First-principles data

DFT-PBE gives HfZrO4 [Pc] a volumetric mass density of 7.795 g/cm^3, an avg. NN distance r<sub>NN</sub> of 2.087 angstrom, a unit-cell edge length a of 5.166 angstrom, a lattice parameter b of 5.217 angstrom, a unit-cell edge length c of 5.351 angstrom and an angle between the a and c axes of the conventional cell of 99.66 degrees.
DFT-PBE predicts that ordered Cd<sub>0.5</sub>Mg<sub>0.5</sub>SnO<sub>2</sub> [No. 44] has a volumetric mass density of 4.985 g/cm^3, an avg. NN distance r<sub>NN</sub> of 2.111 angstrom, a unit-cell edge length a of 5.588 angstrom, a lattice parameter b of 5.696 angstrom, a unit-cell edge length c of 9.171 angstrom and a mean Mg-site bond distance (CN = 4) of 2.037 angstrom.